First-principles data

[DD-r²SCAN] monoclinic HfO2 [P21/c], In on Hf's site next to In on Hf's site, in its lowest form at each charge (remark: the pair may not be bound; not checked against measurements): P_min (q = -2, E_F at VBM), lowest principal value of the elastic dipole tensor P_ij (P > 0 for expansion) = 6.2 eV, median eigenvalue of P_ij for q = -2 and E_F = E_v (positive = lattice expansion) = 7.5 eV, largest principal value of the elastic dipole tensor in charge state -2 with the Fermi level at the VBM (positive for lattice expansion) = 16.5 eV
[PBEsol] Hf adatom on W(100) (remark: the same calculation in r2SCAN+rVV10 missed its lab check on barriers): minimum activation energy for surface diffusion by hopping = 1.378 eV, activation energy for surface diffusion by hopping, second-lowest-barrier direction = 1.908 eV, activation energy for adatom exchange with a surface atom = 1.895 eV
[rev-vdW-DF2//r²SCAN+rVV10] OH-terminated α-cristobalite SiO2(101), 4.9 single SiOH/nm², reaction O-Ti(C5H5)(NMe2)2* + O3 → O-Ti(NMe2)2(C5H5O3)* (oxidant's insertion; following O-H* + TiCp(NMe2)3 → O-Ti(C5H5)(NMe2)2* + HNMe2; the grafted Ti is bonded to one O of the surface), 1.63 nm² cell (remark: not checked against measurements; a higher saddle may lie on the way; one determinant describes ozone poorly): apparent barrier referenced to separated reactants = -0.27 eV, barrier for the reverse reaction = 0.54 eV
[HSE06 ΔSCF on r²SCAN geometries] amorphous In-Ga-Zn-O (In:Ga:Zn = 2:3:1), O atom (neighbours Ga at 1.95 Å (which has 5 O), In at 2.09 Å (4 O), In at 2.32 Å (5 O), In at 2.39 Å (6 O); 2.66 Å from the defect) at an O vacancy holding one H (charge +1; as H on metal; the missing O was bonded to 2 In and 2 Ga; nearest metals Ga at 1.9 Å, Ga at 2.2 Å, In at 2.4 Å, In at 2.4 Å and Zn at 3.5 Å) (remark: not checked against measurements; a learned potential made the glass; without the cell's charged background, about 0.2 eV higher per unit of positive charge): XPS chemical shift ΔE_b of the O 1s level relative to its mean in the defect-free film = 0.05 eV